Computed values

With ωB97M-V/C-PCM//B3LYP-D4, we obtain for the aqueous cleavage of the Si-H bond of Si-H on the dimer of a nine-atom cage cut from Si(100) and capped with H (a cluster model of silicon) by acid hydrolysis with H3O⁺ (3 extra explicit H2O, [etchant] = 1 M, direct route, no adduct) (remark: this method missed its lab check; the change with temperature is unreliable; probably too high, as the hydronium must stay beside the bond) a log10 of the Eyring rate constant per bond (s⁻¹) at 80 °C and 1 M etchant of -16.1 and a log10 of the Eyring rate constant per bond (s⁻¹) at 160 °C and 1 M etchant of -12.5.
With rev-vdW-DF2, we obtain for the band of the C-H stretch of CH2 bonded to two C (mixed with the symmetric C-H stretch of CH2 bonded to two C; one mode per cell) at the reacting site after the step O-H* + Ir(MeCp)(chd) → O-Ir(chd)* + MeCpH (chd = 1,3-cyclohexadiene) on alpha-cristobalite SiO$_2$ (101) surface carrying 4.9 × 10¹⁴ single silanols/cm² (1.6 nm² surface cell) (remark: not checked against measurements; the product may have lower forms) an infrared intensity I$_⊥$ (per cell, field perpendicular to the surface plane) of 4.2 km/mol.
Calculations on the band of the symmetric Mo-O stretch of O bonded to In and Mo (one mode per cell) at the reacting site after the step MoO2Cl2 → MoO2Cl* + Cl* on bare cubic bixbyite In$_2$O$_3$(111) (1.8 nm² surface cell) with rev-vdW-DF2 (remark: such values missed their lab check in r2SCAN+rVV10; other bonds also changed, which the equation doesn't show; the product may have lower forms) yield a vibrational frequency in the harmonic approximation of 914 1/cm.
With r2SCAN+rVV10, we obtain for AlN (wurtzite), Be content 4.17% and Ge content 4.17% of cation sites (no applied stress, one quasirandom Al$_{44}$Be$_2$Ge$_2$N$_{48}$ supercell, lowest-energy route found for polarity inversion of 48 f.u., path unconstrained) (remark: not checked against measurements) a polarization switching barrier of 92.6 meV per formula unit.
With DD-r2SCAN + one-dimensional multiphonon theory with HSE06 coupling, we obtain for Ag on Zn's site in zinc-blende ZnS in F-43m (net spin 1 μB at charge 0 and 0 μB at charge -1) (remark: from an extrapolated curve; other routes probably dominate; such values missed their lab check badly, and real capture can be far faster) a hole trapping cross-section at 300 K, direct multiphonon mechanism, trap charge -1 before capture of 1.9e-17 cm².
With ωB97M-V//ωB97X-D3(BJ), we obtain for the gas-phase reaction Hf(MeCp)2(CH3)2 + cyclo[NHSiH2NHSiH2] → Hf(NHSiH2NHSiH2CH3)(MeCp)2(CH3) (second reactant: a molecular model of a silazane ring of two Si; surface modeled: silicon nitride) (remark: not checked against measurements; a structure keeps a stray imaginary mode) a reaction enthalpy ΔH$_r$ (298 K) of -155.3 kJ/mol, a reaction Gibbs energy Δ$_r$G at 100 °C and 1 bar of -88.8 kJ/mol, a reaction Gibbs energy Δ$_r$G at 200 °C and 1 bar of -69.7 kJ/mol, a reaction Gibbs energy Δ$_r$G at 300 °C and 1 bar of -50.6 kJ/mol and a reaction Gibbs energy Δ$_r$G at 400 °C and 1 bar of -31.4 kJ/mol.
Calculations on the band of the Si-H stretch of SiH bonded to three Si (4 modes per cell) at the reacting site after the step BCl3(g) → BCl2* + Cl* (at two bonded surface atoms (bare Si and bare Si)) on otherwise H-saturated Si(110) surface (1.3 nm² surface cell) with PBEsol (remark: the product may have lower forms) yield a mean internuclear distance r of the bonds taking part in the stretch of 1.505 Å.
Calculations on one triplet O2 molecule in As$_2$Se$_3$ (amorphous) (lowest-energy interstitial site of one cell, centre 3.28 Å from the nearest pristine host atom, shortest contact with the host O···Se 3.31 Å) with PBE0-D3(BJ) on r2SCAN+rVV10 geometries (remark: not checked against measurements; a learned potential made the glass; the search can miss sites where the gas takes an electron or reacts) yield a solution energy E$_{sol}$ (gas-phase reference, negative = bound) of -0.16 eV.
Calculations on an extra Y atom in amorphous silicon oxycarbide with 9% C and no H (charge 0, mean over cells' lowest sites) with PBEsol on r2SCAN geometries (remark: not checked against measurements; the glass is a bond-switching model) yield an incorporation energy with respect to bulk Y of -0.30 eV and an E$_{sol}$ (ref. free Y atom) of -4.91 eV.
With r2SCAN, we obtain for a P$_\text{Si}$-P$_\text{Si}$ pair in beta-silicon nitride (overall spin moment 1 μB when the defect charge is +1, 0 μB when it is 0, metastable arrangement when it is +1) (remark: it has rearranged away from the named sites; one charge is never the lowest (negative U); this method missed its lab check) a donor level (+/0) above E$_v$ of 1.13 eV and a donor level (+/0) below E$_c$ of 3.86 eV.
With HSE06, we obtain for a C$_\text{N}$-P$_\text{Si}$ pair in disilicon dinitride oxide in Cmc2$_1$ (charge +1, spin 1/2, about C1 symmetry, nucleus: O with 1 P at 1.56 Å and 1 Si at 1.69 Å, 2.63 Å from the atom with the most spin) a ¹⁷O isotropic hyperfine coupling constant of -25.2 MHz, a ¹⁷O anisotropic HFCC A$_{aniso}$ (A∥ = A$_{iso}$ + 2A_aniso) of -5.22 MHz, a C$_Q$(¹⁷O) of -7.39 MHz, an asymmetry parameter of the electric-field-gradient (EFG) tensor of 0.13, a ∫(ρ↑ − ρ↓) dV over the atom's Voronoi cell of 0.031 electrons and a net s-electron spin within the atom's projector augmented-wave sphere of 0.003 electrons.
With LC-ωPBE-D3(BJ)/SMD//B3LYP-D4 with no outer waters, we obtain for the aqueous half-reaction [GeF(OH)4]⁻ + 2 H⁺ + 2 e⁻ ⇌ [GeF(OH)2]⁻ + 2 H2O (remark: the same calculation in ωB97M-V/SMD missed its lab check; the method's mean absolute error on like measurements is 0.44 V) a standard potential E° vs. SHE of -0.21 V.